DFT results

formula, system, functional, remark, result
CH₃CH(ads) → CH₃C(ads) + H(ads) on the Ru(101̄5) surface, -, optB88-vdW//rev-vdW-DF2, not checked against measurements, "reaction energy relative to isolated adsorbed species, without coadsorbate interactions -0.45 eV"
gaseous PdOCl, name: chlorooxopalladium, ωB97M-V//ωB97X-D3(BJ), spin-contaminated, energy of the relaxed cation relative to the cation at the neutral geometry -0.03 eV
the reaction SiHF3* → SiF3* + H* on Mo(321), -, rev-vdW-DF2, not checked against measurements, "reaction energy relative to isolated adsorbed species, without coadsorbate interactions -1.81 eV"
a-InGaZnO₄, "Ga atom (bonded to 5 O; 3.52 Å from the defect) at an O vacancy holding one H (charge +1; as H on metal; the missing O was bonded to 3 In and 1 Ga; nearest metals In at 2.2 Å, Ga at 2.3 Å, In at 2.3 Å, In at 2.7 Å and Ga at 3.6 Å)", r²SCAN, such values missed their lab check; a learned potential made the glass, nuclear quadrupole coupling constant C_Q of ⁷¹Ga -15.5 MHz; electric-field-gradient (EFG) asymmetry η 0.20
amorphous Ga-Zn oxide (Ga:Zn = 1:2), "O atom (bonded to 1 Ga and 2 Zn; 3.44 Å from the defect) at an O vacancy holding one H (charge -1; as H on metal; the missing O was bonded to 4 Zn; nearest metals Zn at 1.6 Å, Zn at 1.8 Å, Zn at 1.9 Å, Zn at 2.1 Å and Zn at 2.9 Å)", LAK on r²SCAN geometries, "such values missed their lab check; a learned potential made the glass; it may ionize in a larger cell; metals trap two of the electrons, and in HSE06 such forms are almost never as stable as charge +1", ¹⁷O quadrupole coupling constant (C_Q) 3.70 MHz
N₂H₄/Ir(111), -, r²SCAN+rVV10//rev-vdW-DF2, the same calculation in rev-vdW-DF2 missed its lab check, adsorbate binding energy (negative = attractive) -1.99 eV; formation energy relative to NH₃(g) and H₂(g) 0.06 eV
supported Ni_4 cluster on bare m-HfO₂(1̄11), "adsorption only, no surface reaction", r²SCAN+rVV10, this method missed its lab check, energy of the heaped or upright form less the flat-lying form -0.06 eV
Σ5 (310)[001] symmetric tilt coincidence-site-lattice boundary in CsCl-type RuAl with Ta occupying the Al site, "most stable site, solute coverage of 1 atom per 0.84 nm²", r²SCAN, -, smallest Ta-Ru spacing around the Ta solute 2.58 Å; smallest Ta-Al spacing around the Ta solute 2.84 Å; net Bader charge of the Ta solute 1.42 e; tantalum solute atomic volume from Voronoi analysis 13.9 Å^3